DFT results

According to LAK, TiSnPb2O6 (P4mm) has a volume of 13.6 Å³ per atom.
According to DFT (LDA), CuTa3 (Pm-3m) has a calculated band gap of 0.00 eV.
At the DFT (PBE) level, Co6WAl (P-6m2) shows a volume of 11.6 Å³ per atom.
At the PBE0@PBE level, MgPbO2 (P4mm) shows a calculated minimum direct band gap of 3.980 eV.
At the PET-OMAD-S (machine-learned potential) level, SnTa (P6_3/mmc) (remark: without LO-TO splitting) shows a highest phonon wavenumber at q = 0 (without LO–TO splitting) of 197 cm⁻¹.
At the rev-vdW-DF2 level, fluorite CdF2 (Fm-3m) (lattice parameters set to CaF2 values) shows an electron band mass of 0.37 mₑ. Experimentally, unstrained CdF2 (Fm-3m) has an electron mass of 0.4 m_e.
At the rVV10 level, AuPdMn2 (Fm-3m) (remark: not the ground state) shows a magnetic moment per atom of 2.12 μB per atom.
At the hybrid DFT (HSE06) level, an isolated sheet of MoTe2 shows an electron affinity (EA) of 3.48 eV.
At the DFT (PBEsol) level, an isolated sheet of GaS (remark: without LO-TO splitting) shows a highest phonon wavenumber at q = 0 (without LO–TO splitting) of 360 cm⁻¹.
According to PET-MAD-S 1.6+D3(BJ) (machine-learned potential), PtS2 (P-3m1) (remark: doubtful: it relaxed to a cell whose proportions differ from the given one's by over 8%) has a lowest Γ-point phonon frequency excluding acoustic modes (imaginary reported as negative) of 304.1 cm⁻¹.
According to DFT (PBEsol), Ni4YTb (F-43m) (under biaxial strain of +2% in the (001) plane) has a volume of 14.8 Å³ per atom.
According to RPBE, ZrMo2CN2 (I4/mmm) has a N(E) within ~0.2 eV of E_F of 0.548 states/eV per atom.
At the DFT (r2SCAN) level, InAg (C2/m) (under biaxial strain of +1.5% in the (001) plane) shows a lowest Γ-point phonon frequency excluding acoustic modes (imaginary reported as negative) of 56.17 cm⁻¹.
According to GLLB-SC, CaBaOSe (P4/mmm) (under 3 GPa pressure) has an electron band mass of 0.42 mₑ.
According to PET-OMat-S (machine-learned potential), Mo2Ni (Fm-3m) has a volume of 15.8 Å³ per atom.
According to DFT (LDA), an isolated sheet of WTaSe4 (both in-plane lattice constants changed by +2.25%) has a workfunction of 5.63 eV.
According to DFT (PBE), CaSnO2S (P4/mmm) has a formation energy per atom of -1.53 eV/atom.
At the DFT (PBEsol) level, ordered Cd0.8Hg0.2Se (Cm) shows a volume of 28.4 Å³ per atom.
At the DFT (r2SCAN) level, an isolated sheet of GeSSe (remark: doubtful) shows an electron band mass of 0.26 mₑ.
At the rSCAN level, ordered TiSi0.5Ge0.5 (P-6m2) shows a calculated band gap of 0.00 eV.
At the DFT (PBE) level, LiNaClBr (R3m) (+3% biaxial strain in the (0001) plane) shows a lattice constant a of 4.071 Å, a c-axis length of 19.20 Å, a crystallographic density D_x of 2.627 g cm⁻³, a ⟨d_NN⟩ of 2.789 Å, a min. Cl–1NN distance of 2.765 Å and a longest Cl bond length in the first coordination shell of 2.843 Å.
At the DFT (PBE) level, Ag2Mg (Cmcm) shows a volume of 18.2 Å³ per atom.
At the DFT (PBEsol) level, Co3GeSnS2 (R-3m) (-0.5% biaxial strain in the (0001) plane) shows a lattice constant a of 5.089 Å, a c-axis length of 13.02 Å, a crystallographic density D_x of 7.372 g cm⁻³, a ⟨d_NN⟩ of 2.269 Å, a min. Co–1NN distance of 2.143 Å and a longest Co bond length in the first coordination shell of 2.143 Å.
According to GLLB-SC, Al2ScGaO6 (R3) (under biaxial strain of -1.5% in the (0001) plane) has an electron band mass of 0.49 mₑ.
According to HSE06@PBE, ordered W0.25Mo0.75S2 (Pmm2) (under biaxial strain of -1% in the (010) plane) has a calculated band gap of 1.28 eV.
At the PET-MAD-S 1.6 (machine-learned potential) level, VTaP2 (Pmm2) shows a volume of 14.5 Å³ per atom.
At the PET-MAD-S 1.6 (machine-learned potential) level, InAlSb2 (P3m1) (P3m1 order with 17% unlike pairs) shows a relative energy vs. the P3m1 ordering with 33% heteroatomic pairs of -0.536 meV per atom.
According to GW (G₀W₀@PBE), ordered LiCl0.5I0.5 (R-3m) (-3.6% (10-10) biaxial strain, out-of-plane dimension fixed) has a calculated band gap of 5.08 eV.
According to HSE06@PBE, Bi2LiNaF12 (R-3m) has a calculated band gap of 4.69 eV.
At the DFT (LDA) level, ZnCd2Pt (P4/mmm) shows a calculated band gap of 0.00 eV.
At the PBE+U level, TiZrSn2O6 (Fm-3m) shows an electron band mass of 0.25 mₑ.
According to DFT (PBEsol), ordered Ta0.5Nb0.5Sb (Imm2) has a volume of 20.7 Å³ per atom.